When Cu (space group Fm-3m) (stretched along [111] with all other stress components relaxed to a constant 2 GPa hydrostatic tension, stress and strain in excess of their hydrostatic values) is calculated with r2SCAN (remark: past the first instability in r2SCAN), the d_min(Cu–Cu) at peak stress (neighbor pairs of the unstrained lattice) is 2.46 Å and the longest Cu–Cu bond length at peak stress (bonds as defined in the unstrained crystal) is 2.91 Å.

We ran rev-vdW-DF2 on an ordered monolayer of the thiol C12H10S (R-SH → RS* + ½ H2, R = biphenyl-4-yl) on bare Ru(0001) (4.54 molecules per nm², 2 per cell) (remark: this kind of calculation missed its lab check) and found that its z_max(molecules) − z_max(uncoated surface), excluding H atoms is 10.5 Å.

When Ni vacancy in Ni5Al3 (space group Cmmm) (site of multiplicity 4 and symmetry ..2/m, with the a axis shorter than b) is calculated with r²SCAN + dilute-defect thermodynamics (remark: this method missed its lab check on diffusion in compounds), the E_f^eff (300 °C, stoichiometric) is 1.22 eV, the effective formation energy at 300 °C with 0.2 at.% excess Al is 1.06 eV and the effective formation energy at 300 °C with 0.2 at.% excess Ni is 1.39 eV.

When gaseous RuO(chd)(CO)2 (chd: 1,3-cyclohexadiene) is calculated with ωB97M-V//ωB97X-D3(BJ) (remark: a species has a lower, rearranged form), the spin multiplicity of the ground state is 1.